Calculated properties

Compound  Space group  System  Method  Remark  Result
Pt-Zn-Sn compound Pt9Zn2Sn  P4/mmm, tetragonal  aluminum at the platinum position (Al(Pt)) (site 2 of 4), 1 in 18  r²SCAN+SOC  -  average DOS within approximately ±0.4 eV of the Fermi level 0.536 states/eV per atom
Ba3Au  Cmcm  neutral Au vacancy, 24-atom cell  HSE06  -  average DOS within approximately ±0.4 eV of the Fermi level 1.094 states/eV per atom
SrCaN4  C2  -  PBEsol+SOC  -  average DOS within approximately ±0.4 eV of the Fermi level 0.443 states/eV per atom
HfZrCS  R3m, rhombohedral  neutral zirconium-site vacancy (V(Zr)), 28-atom cell  r²SCAN+SOC  -  average DOS within approximately ±0.4 eV of the Fermi level 0.253 states/eV per atom
Ba-Zn-In compound BaZnIn6  P4/mmm, tetragonal  neutral barium-site vacancy (V(Ba)), 32-atom cell  HSE06  -  average DOS within approximately ±0.4 eV of the Fermi level 0.279 states/eV per atom
Fe4TiSi3  P4/mmm  As substituting for Si (site 1 of 3), 1 in 12  PBEsol  -  average DOS within approximately ±0.4 eV of the Fermi level 0.598 states/eV per atom
NiAs-type PtSn  P63/mmc  Fe substituting for Pt, 1 in 16  AM05  -  average DOS within approximately ±0.4 eV of the Fermi level 0.413 states/eV per atom; spin polarization near the Fermi level -13.27 %; maximum local spin moment 2.111 μ_B
SrRh4P3  P4/mmm  -  r²SCAN+SOC  -  average DOS within approximately ±0.4 eV of the Fermi level 0.355 states/eV per atom
La-Ag-Al compound La3Ag2Al7  R-3m, rhombohedral  lead at the silver position (Pb(Ag)), 1 in 8  PBEsol  -  average DOS within approximately ±0.4 eV of the Fermi level 0.405 states/eV per atom
Ca-Mg-Y compound CaMg2Y3  P4/mmm, tetragonal  lithium at the magnesium position (Li(Mg)), 1 in 8  r²SCAN  -  average DOS within approximately ±0.4 eV of the Fermi level 1.112 states/eV per atom
Cu3Au-type PtCu3  -  cadmium at the copper position (Cd(Cu)), 1 in 24  LDA  -  average DOS within approximately ±0.4 eV of the Fermi level 0.428 states/eV per atom
ScRuPb2O6  P21/c  -  r²SCAN  not the ground state  average DOS within approximately ±0.4 eV of the Fermi level 0.107 states/eV per atom; spin polarization near the Fermi level 51.78 %; maximum local spin moment 1.953 μ_B